First-principles data

Formula, Space group, Case, Theory, Remark, Highest phonon wavenumber at q = 0 (without LO–TO splitting) [1/cm], experimental value
InScLa₂O₆, R3̄, -, DFT-PBEsol, without LO-TO splitting, 663, -
Cu₃AsTe₂Se₂, C2, "+3% uniaxial strain along [001], other dimensions held", DFT-PBEsol, without LO-TO splitting, 206, -
InNiRhSc, F4̄3m, -, HISS, without LO-TO splitting, 241, -
Y₂MgTe₄, R3̄m, -, r2SCAN+D3(BJ), without LO-TO splitting, 241, -
InCu₄Ca, F4̄3m, -, BLYP, without LO-TO splitting, 232, -
Rb₂Te₅, C2/m, -, DFT-r2SCAN, without LO-TO splitting, 168, -
Ga₂InP₃, Pmm2, -, DFT-PBEsol, without LO-TO splitting, 372, -
Zr₂Pd, I4/mcm, -, DFT-r2SCAN, without LO-TO splitting, 229, -
Ga₃ZnLa, I4mm, -, DFT-HSE06, without LO-TO splitting, 233, -
GaNi₄Ti, Cmmm, -, DFT-HSE06, without LO-TO splitting, 412, -
Ta3Cu, Pm-3n, -, EAM (force field), without LO-TO splitting, 232, -
RuLaSrBaO₆, R3, -1.5% uniaxial strain along [11-20], MACE-MPA-0 (machine-learned potential), not the ground state; without LO-TO splitting, 695, -
BaPtTe, P63/mmc, -, DFT-PBEsol, without LO-TO splitting, 145, -
Al₂Ga₂In₃As₇, R3m, on the lattice of In3Ga2Al2Sb7, PET-OMAD-S+D3(BJ) (machine-learned potential), without LO-TO splitting, 299, -
SnCdSr, P6₃mc, -, DFT-r2SCAN, without LO-TO splitting, 147, -
BrF3, Cmc21, -, r2SCAN+D3(BJ), without LO-TO splitting, 638, -
ZnCdMgS₃, P1, -, MACE-MPA-0+D3(BJ) (machine-learned potential), without LO-TO splitting, 351, -
rocksalt lead selenide, -, -0.5% biaxial strain in the (110) plane, r2SCAN+rVV10, without LO-TO splitting, 52, unstrained PbSe (Fm-3m): zone-centre TO phonon 44 cm⁻¹ (300 K)
Cd₂Sn₂STe₂Se, Pm, -, rVV10, without LO-TO splitting, 160, -
ZnBiS2Cl, C2/m, -, DFT-HSE06, without LO-TO splitting, 326, -
CdYCsSe₃, Cmcm, -, DFT-r2SCAN, without LO-TO splitting, 216, -
SnBaS₃, R3̄c, -, DFT-HSE06, without LO-TO splitting, 352, -
Co₃Ge₂, R3̄m, -, DFT-r2SCAN, without LO-TO splitting, 347, -
HfLuSbO₆, P312, -, SevenNet-0+D3(BJ) (machine-learned potential), without LO-TO splitting, 651, -